According to revTPSS, InAl₂N₂P (space group P3m1) has a density of electronic states g(E) within roughly 0.2 eV on either side of the Fermi level of 0.071 states/eV per atom.

At the DFT (r2SCAN) level, Cr₃Sn (space group Pm-3n) shows a density of electronic states g(E) within roughly 0.2 eV on either side of the Fermi level of 0.904 states/eV per atom, a G_VRH of 99.18 GPa, a polycrystalline Young's modulus (Hill) of 257.8 GPa, an elastic stiffness c11 of 368.2 GPa, an elastic stiffness c12 of 137.8 GPa and an elastic stiffness c44 of 89.75 GPa.

According to HISS+SOC, AgAuNiSn (space group P3m1) has a density of electronic states g(E) within roughly 0.2 eV on either side of the Fermi level of 0.220 states/eV per atom and an average Fermi velocity of 6.127 10⁵ m/s.

According to WC, TaRh₃ (space group P6₃/mmc) has a density of electronic states g(E) within roughly 0.2 eV on either side of the Fermi level of 0.666 states/eV per atom.

According to SCAN+rVV10, VAl2Mo2C5 (space group R3m) has a density of electronic states g(E) within roughly 0.2 eV on either side of the Fermi level of 0.393 states/eV per atom.

According to DFT-PBEsol, TiRuCoCu (space group Pmmm) has a density of electronic states g(E) within roughly 0.2 eV on either side of the Fermi level of 0.857 states/eV per atom, an average Fermi velocity of 3.025 10⁵ m/s, a near-E_F spin polarization of -33.36 %, a highest spin magnetic moment among all atomic sites of 1.048 μB, a MAE (positive for easy axis) of 0.001 meV atom⁻¹ and a magnetocrystalline anisotropy energy per unit volume (positive values favor an easy axis) of 0.018 MJ/m³.

According to HISS, Ca4Ni4Al (space group C2/m) (+0.75% biaxial strain in the (010) plane) has a density of electronic states g(E) within roughly 0.2 eV on either side of the Fermi level of 0.362 states/eV per atom, an elastic strain energy of 0.636 meV atom⁻¹ and a mean biaxial stress (tension positive) of 0.701 GPa.

At the optB88-vdW level, Ca2CuGa3Al4 (space group P-4m2) shows a density of electronic states g(E) within roughly 0.2 eV on either side of the Fermi level of 0.229 states/eV per atom.

At the DFT-PBEsol level, VRh₇ (space group P-6m2) shows a density of electronic states g(E) within roughly 0.2 eV on either side of the Fermi level of 1.149 states/eV per atom, a G_VRH of 130.6 GPa, a polycrystalline Young's modulus (Hill) of 340.9 GPa, an elastic stiffness c11 of 493.4 GPa, an elastic stiffness c12 of 186.4 GPa and an elastic stiffness c13 of 180.3 GPa.

According to hybrid DFT (HSE06), Ta₄Mo₂C₃ (space group P3m1) has a density of electronic states g(E) within roughly 0.2 eV on either side of the Fermi level of 0.248 states/eV per atom, a G_VRH of 159.0 GPa, a polycrystalline Young's modulus (Hill) of 402.3 GPa, an elastic stiffness c11 of 526.9 GPa, an elastic stiffness c12 of 161.6 GPa and an elastic stiffness c13 of 164.0 GPa.

As measured, Pd (Fm-3m) has a shear modulus of 46 GPa, a Young's modulus of 124 GPa (298 K), a C11 of 226.1 GPa (single crystal, 300 K) and a C12 of 176 GPa (fcc, 298 K). At the vdW-DF-cx level, face-centered cubic palladium shows a density of electronic states g(E) within roughly 0.2 eV on either side of the Fermi level of 2.211 states/eV per atom, an average Fermi velocity of 2.974 10⁵ m/s, a G_VRH of 51.78 GPa, a polycrystalline Young's modulus (Hill) of 143.1 GPa, an elastic stiffness c11 of 241.1 GPa and an elastic stiffness c12 of 181.5 GPa.

At the N12 level, Ru₅Ir (space group Cmmm) shows a density of electronic states g(E) within roughly 0.2 eV on either side of the Fermi level of 1.034 states/eV per atom.

At the GFN1-xTB (tight binding) level, TiPt₂SSe₅ (space group P3m1) ((0001) in-plane biaxial strain of +1%) (remark: doubtful: it relaxed to a cell whose proportions differ from the given one's by over 8%) shows a density of electronic states g(E) within roughly 0.2 eV on either side of the Fermi level of 1.194 states/eV per atom, an elastic strain energy of 1.130 meV atom⁻¹ and a mean biaxial stress (tension positive) of 0.974 GPa.

At the SCAN+rVV10 level, Bi₂O₂Te (bismuth oxytelluride) (space group I4/mmm) shows a density of electronic states g(E) within roughly 0.2 eV on either side of the Fermi level of 0.047 states/eV per atom.

At the DFT (LDA) level, B2 NiMn (space group Pm-3m) shows a density of electronic states g(E) within roughly 0.2 eV on either side of the Fermi level of 0.909 states/eV per atom, an average Fermi velocity of 3.071 10⁵ m/s, a near-E_F spin polarization of -48.59 % and a highest spin magnetic moment among all atomic sites of 3.240 μB.

At the DFT (r2SCAN) level, NiAs-type AuSn (+1.5% uniaxial strain parallel to [0001]) shows a density of electronic states g(E) within roughly 0.2 eV on either side of the Fermi level of 0.322 states/eV per atom and an average Fermi velocity of 11.97 10⁵ m/s.

At the rMS-RPBEl level, SrAg₄Zn (space group P-6m2) ((0001) in-plane biaxial strain of +3%) shows a density of electronic states g(E) within roughly 0.2 eV on either side of the Fermi level of 0.418 states/eV per atom, an elastic strain energy of 10.34 meV atom⁻¹ and a mean biaxial stress (tension positive) of 2.492 GPa.

According to rVV10, VPd₃ (space group P6₃/mmc) ((0001) in-plane biaxial strain of -0.75%) has a density of electronic states g(E) within roughly 0.2 eV on either side of the Fermi level of 0.809 states/eV per atom, a near-E_F spin polarization of 54.96 %, a highest spin magnetic moment among all atomic sites of 1.039 μB, a MAE (positive for easy axis) of -0.072 meV atom⁻¹, a magnetocrystalline anisotropy energy per unit volume (positive values favor an easy axis) of -0.768 MJ/m³ and a M_orb for the most magnetic atomic species of 0.002 μB.

According to DFT-PBEsol, RhCu₅ (space group P2/m) has a density of electronic states g(E) within roughly 0.2 eV on either side of the Fermi level of 0.593 states/eV per atom, a G_VRH of 63.84 GPa, a polycrystalline Young's modulus (Hill) of 171.9 GPa, a highest spin magnetic moment among all atomic sites of 0.080 μB, a polycrystalline Poisson's ratio ν (Hill average) of 0.346 and a v_L (polycrystal) of 5.241 km/s.

At the SCAN level, CaAu2Al (space group P63/mmc) shows a density of electronic states g(E) within roughly 0.2 eV on either side of the Fermi level of 0.326 states/eV per atom.

According to DFT-PBEsol, Ca₂Fe₂Ga₂C (space group C2/m) has a density of electronic states g(E) within roughly 0.2 eV on either side of the Fermi level of 0.744 states/eV per atom, a near-E_F spin polarization of -10.31 % and a highest spin magnetic moment among all atomic sites of 0.309 μB.

According to TM, CaPdPO6 (space group P312) (-1.2% biaxial strain in the (0001) plane) (remark: doubtful: the average over energy may be far from the value at the Fermi level itself, and can even change the other way) has a density of electronic states g(E) within roughly 0.2 eV on either side of the Fermi level of 0.676 states/eV per atom.

At the hybrid DFT (HSE06) level, NbMoCu3Al3 (space group Pmm2) (+2.4% uniaxial strain along [001], other dimensions held) shows a density of electronic states g(E) within roughly 0.2 eV on either side of the Fermi level of 0.358 states/eV per atom.

According to DFT-PBEsol, HfCuIn (space group P-62m) (+1.5% biaxial strain in the (0001) plane, other dimensions held) has a density of electronic states g(E) within roughly 0.2 eV on either side of the Fermi level of 0.398 states/eV per atom, an elastic strain energy of 6.560 meV atom⁻¹ and a mean biaxial stress (tension positive) of 4.043 GPa.

According to DFT (LDA), MgAu₂Al (space group Fm-3m) has a density of electronic states g(E) within roughly 0.2 eV on either side of the Fermi level of 0.254 states/eV per atom.

According to BLYP, Ir₃Te₄ (space group R-3m) (+1.6% (11-20) biaxial strain, out-of-plane dimension fixed) has a density of electronic states g(E) within roughly 0.2 eV on either side of the Fermi level of 0.963 states/eV per atom.

At the DFT-PBEsol level, CoPtCu₃Al₃ (space group P4mm) (lattice parameters set to CoPtNi₃Al₃ values) shows a density of electronic states g(E) within roughly 0.2 eV on either side of the Fermi level of 0.316 states/eV per atom, a near-E_F spin polarization of 8.61 %, a G_VRH of 69.18 GPa, a polycrystalline Young's modulus (Hill) of 187.3 GPa, an elastic stiffness c11 of 271.8 GPa and an elastic stiffness c12 of 170.4 GPa.

According to PBEsol+SOC, hexagonal uranium disilicide ((10-10) in-plane biaxial strain of +2%) has a density of electronic states g(E) within roughly 0.2 eV on either side of the Fermi level of 1.832 states/eV per atom, a highest spin magnetic moment among all atomic sites of 0.970 μB and a highest atom-resolved orbital moment m_L in absolute value of 1.416 μB.

At the LAK level, Cu₇In (space group Fm-3m) shows a density of electronic states g(E) within roughly 0.2 eV on either side of the Fermi level of 0.223 states/eV per atom.

According to OFR2, HgSe₂ (space group Fm-3m) has a density of electronic states g(E) within roughly 0.2 eV on either side of the Fermi level of 0.840 states/eV per atom and an average Fermi velocity of 6.096 10⁵ m/s.

According to HISS, Sc3Cu4 (space group I4/mmm) (-1.6% biaxial strain in the (001) plane) has a density of electronic states g(E) within roughly 0.2 eV on either side of the Fermi level of 0.355 states/eV per atom, a near-E_F spin polarization of 22.94 % and a highest spin magnetic moment among all atomic sites of 0.329 μB.

At the AM05+U level, MgYIr4 (space group F-43m) shows a density of electronic states g(E) within roughly 0.2 eV on either side of the Fermi level of 0.919 states/eV per atom.